Computed values

Compound; Symmetry; System; Theory; Remark; Result
wurtzite AlN with 16.7% Ca and 8.33% V on the cation sublattice; -; fully relaxed, single Al36Ca8V4N48 SQS, single domain; r2SCAN meta-GGA; not checked against measurements; "e33 1.39 C/m2; e31 -0.46 C/m2; e15 -0.36 C/m2; effective piezoelectric stress coefficient e31,f of a clamped film -1.05 C/m2"
gaseous Al(CH2SiMe3)Cl2; -; name: dichloro(trimethylsilylmethyl)aluminium; ωB97M-V//ωB97X-D3(BJ); not checked against measurements; "IE_ad (rearranged cation structure) 9.05 eV; AEA 0.78 eV; vertical detachment energy (VDE) of the anion 1.87 eV"
Pca2₁ ZrO2 with 6.25% Al on cation sites, compensated by vacancies on 1.56% of O sites; -; (001) layer strained biaxially by +2%, random alloy modelled by a single Zr30Al2O63 SQS, no domain walls, long axis as 1 and polarization direction as 3, fluorite taken as the nonpolar reference; DFT-LDA; not checked against measurements; "elastic tensor component C44 65 GPa; elastic tensor component C55 43 GPa; elastic tensor component C66 79 GPa"
lithium metatantalate; R3c, rhombohedral; structure type LiNbO3, uniaxial strain ⊥ (11-20), laterally clamped; r2SCAN meta-GGA; -; "deformation energy ΔE at 12% strain in tension 74.5 meV atom⁻¹; deformation energy ΔE at 15% strain in tension 99.4 meV atom⁻¹; deformation energy ΔE at 18% strain in tension 123.4 meV atom⁻¹"
amorphous oxide of Ga and Zn in the atomic ratio 1:5; -; "Zn atom (neighbours O at 1.81, 1.86 and 2.03 Å; nearest metal Zn at 2.76 Å; 4.17 Å from the defect) at an O vacancy (charge +1; the missing O was bonded to 4 Zn; nearest metals Zn at 1.8 Å, Zn at 1.9 Å, Zn at 2.0 Å, Zn at 2.4 Å and Zn at 3.1 Å)"; LAK on r2SCAN geometries; "a learned potential made the glass; this form is never the stable one in HSE06"; "s contribution to the local spin moment in the PAW sphere 0.005 electrons; spin-up minus spin-down p occupancy of the atom's PAW sphere 0.002 electrons; d-orbital spin population in the atom's PAW sphere 0.000 electrons"
4H-SiC; P63mc; La on C's site, 4H polytype, hexagonal (h) C site, charge -1, La relaxed off the site, no free-carrier scattering, 1e20 defects/cm³, averaged over directions; PBEsol (partly with r2SCAN force constants) + T-matrix and Boltzmann transport; "the same calculation in r2SCAN missed its lab check on dopants that give free carriers; the defect's scattering is probably a little low; from a small supercell, whose images affect the defect strongly"; lattice thermal conductivity at 300 K with defect scattering from force-constant changes only 170 W m⁻¹ K⁻¹
GaAl7N8; Cm; Ni on Ga's site, an ordered alloy; DD-RSH-CAM; this method missed its lab check on levels; full width at half maximum of the emission band at 300 K for electron capture at charge 0 0.67 eV
CCCO(ads) → C2(ads) + CO(ads) on Ru(10-15); -; -; harmonic transition-state theory on optB88-vdW//rev-vdW-DF2; the same calculation in rev-vdW-DF2 missed its lab check on barriers; "base-10 logarithm of the forward reaction rate constant in s⁻¹ at 200 °C 10.7; base-10 logarithm of the forward reaction rate constant in s⁻¹ at 300 °C 11.2; base-10 logarithm of the forward reaction rate constant in s⁻¹ at 400 °C 11.5; base-10 logarithm of the per-site reverse rate constant in s⁻¹ at 300 °C and unit coverages 2.9"
amorphous SiO2 surface bearing 4.1 OH groups per nm²; -; "trimethylindium adsorbed on a full inhibitor layer of (dimethylamino)trimethylsilane (bound by SiMe3(NMe2) + H* → SiC3H9* + C2H7N; 2.8 per nm²), less one molecule per cell,, 10 Pa gas pressure, 1.45 nm² cell"; transition-state theory on rev-vdW-DF2//r2SCAN+rVV10; "not checked against measurements; one patch of a glass that a learned potential made; the slab has a lower form; with estimated vibrations"; log10 of the equilibrium fractional coverage by the intact molecule at 250 °C, ignoring reactions -10.0
the gas-phase ion-pair formation e⁻ + AlMe3(CO) → AlMe2(CO)⁺ + CH3⁻ + e⁻; -; -; r2SCAN-D4//ωB97X-D3(BJ); not checked against measurements; thermochemical threshold E_th(0 K) 9.25 eV
dissociative attachment process e + GaFBr2 → Br⁻ + GaFBr in the gas phase; -; -; r2SCAN-D4//ωB97X-D3(BJ); not checked against measurements; thermochemical threshold E_th(0 K) 0.18 eV
nickel monoaluminide; Pm-3m, cubic; point defect In_Ni; PBEsol on r2SCAN geometries; not checked against measurements; defect formation energy of dissolved In, chemical potentials fixed by bulk In and bulk Ni 3.13 eV